First-principles data

Within mTASK, RbBeP (rubidium beryllium phosphide) (P-6m2) (remark: doubtful) is found to have a hole mass (harmonic mean over directions) of 0.430 m_e.

Pb4SSe2Te (P-4m2) was studied in GAM (remark: doubtful), where its hole mass (harmonic mean over directions) equals 0.585 m_e.

Na6OTe2 (Fm-3m) was studied in r2SCAN (remark: doubtful), where its hole mass (harmonic mean over directions) equals 1.502 m_e.

Sc2CF2 (R-3m) was studied in mTASK (remark: doubtful), where its hole mass (harmonic mean over directions) equals 1.142 m_e.

Al4GaAs5 (aluminum gallium arsenide) (Imm2) was studied in PBEsol, where its hole mass (harmonic mean over directions) equals 0.204 m_e, its shear modulus (Hill average) equals 40.20 GPa, its Young's modulus (Hill average) equals 101.6 GPa, its Poisson's ratio (Hill average) equals 0.264 and its Vickers hardness (empirical estimate) equals 6.070 GPa.

Within r2SCAN+D3(BJ), Na2Be2SbAs (P-3m1) (superlattice with a 2 + 2 repeat) is found to have a hole mass (harmonic mean over directions) of 0.308 m_e.

Na4AgI5 (sodium silver iodide) (Immm) was studied in mTASK (remark: doubtful), where its hole mass (harmonic mean over directions) equals 1.242 m_e.

Within r2SCAN, CsKSb2SSe3 (P1) (remark: doubtful) is found to have a hole mass (harmonic mean over directions) of 2.970 m_e.

Within LDA, KAgMgS2 (potassium silver magnesium sulfide) (P2/c) (remark: doubtful: it relaxed to a cell whose proportions differ from the given one's by over 8%) is found to have a hole mass (harmonic mean over directions) of 0.914 m_e.

Within LDA, Mg2CdC3N6 (C2/m) is found to have a hole mass (harmonic mean over directions) of 0.953 m_e and an energy of mixing from MgCN2 and CdCN2 in the R-3m structure of 2.562 meV/atom.

Within PBEsol, CaZn7S5Se3 (P3m1) is found to have a hole mass (harmonic mean over directions) of 0.395 m_e.

Fr2KLaI6 (francium potassium lanthanum iodide) (Fm-3m) was studied in r2SCAN (remark: doubtful), where its hole mass (harmonic mean over directions) equals 1.421 m_e.

LiTiRhGe (lithium titanium rhodium germanide) (F-43m) was studied in HSE06 (remark: doubtful), where its hole mass (harmonic mean over directions) equals 0.801 m_e.

Within TASK, Cd4S2SeTe (Amm2) is found to have a hole mass (harmonic mean over directions) of 0.379 m_e.

Within TPSS, CdGe3I8 (R-3m) is found to have a hole mass (harmonic mean over directions) of 1.098 m_e.

CdZn3SSe3 (Cm) was studied in LDA, where its hole mass (harmonic mean over directions) equals 0.247 m_e.

Li5GaO4 (lithium gallium oxide) (P2/m) was studied in MS-PBEl (remark: doubtful), where its hole mass (harmonic mean over directions) equals 1.504 m_e.

Sc2S2BrI (Pmm2) was studied in r2SCAN+D3(BJ), where its hole mass (harmonic mean over directions) equals 0.481 m_e.

CsLiSnCl6 (cesium lithium tin chloride) (P312) was studied in PBEsol (remark: doubtful), where its hole mass (harmonic mean over directions) equals 5.064 m_e.

CaMg2Se3 (calcium magnesium selenide) (Immm) was studied in PBEsol, where its hole mass (harmonic mean over directions) equals 0.382 m_e, its shear modulus (Hill average) equals 36.47 GPa, its Young's modulus (Hill average) equals 90.96 GPa, its Poisson's ratio (Hill average) equals 0.247 and its longitudinal speed of sound in a polycrystal equals 5.137 km/s.

Within PBEsol, InGaS2 (indium gallium sulfide) (Pmn2_1) is found to have a hole mass (harmonic mean over directions) of 0.450 m_e, a shear modulus (Hill average) of 25.23 GPa, a Young's modulus (Hill average) of 61.15 GPa, a highest zone-centre vibration of the computed cell of 356.7 cm⁻¹, an energy of mixing from InS and GaS in the Pnnm structure of 8.996 meV/atom and a Poisson's ratio (Hill average) of 0.212.

Within r2SCAN, InGa5ScN7 (indium gallium scandium nitride) (R3m) is found to have a hole mass (harmonic mean over directions) of 0.690 m_e.

AuCdAlS3 (gold cadmium aluminum sulfide) (Cm) was studied in TASK (remark: doubtful), where its hole mass (harmonic mean over directions) equals 0.594 m_e.

Rb3AuI2 (rubidium gold iodide) (I4/mmm) was studied in r2SCAN (remark: doubtful), where its hole mass (harmonic mean over directions) equals 2.062 m_e.

Fr2Li3Cl5 (francium lithium chloride) (C2/m) was studied in r2SCAN, where its hole mass (harmonic mean over directions) equals 1.872 m_e.

ZnMoO4 (zinc molybdenum oxide) (I4_1/a) was studied in LDA, where its hole mass (harmonic mean over directions) equals 1.990 m_e.

Ac4SeS3Te2 (Cm) was studied in r2SCAN, where its hole mass (harmonic mean over directions) equals 0.530 m_e and its energy of mixing from Ac2S2Te and Ac2Se2Te in the P-3m1 structure equals 5.853 meV/atom.

Cd3Zn2SeTe4 (R3m) was studied in TASK, where its hole mass (harmonic mean over directions) equals 0.314 m_e.

La2Lu2S4TeSe (C2) was studied in PBEsol (remark: doubtful), where its hole mass (harmonic mean over directions) equals 0.850 m_e.

Within PBEsol, Sr6HfO8 (strontium hafnium oxide) (Fm-3m) (remark: doubtful) is found to have a hole mass (harmonic mean over directions) of 1.320 m_e.

RbCsMgBrCl3 (I4mm) was studied in PBEsol (remark: doubtful), where its hole mass (harmonic mean over directions) equals 2.697 m_e.

CdZn3S3Se (Pmm2) was studied in PBEsol+D3(BJ)-ATM, where its hole mass (harmonic mean over directions) equals 0.333 m_e, its shear modulus (Hill average) equals 27.28 GPa, its Young's modulus (Hill average) equals 73.03 GPa, its Poisson's ratio (Hill average) equals 0.338 and its longitudinal speed of sound in a polycrystal equals 4.804 km/s.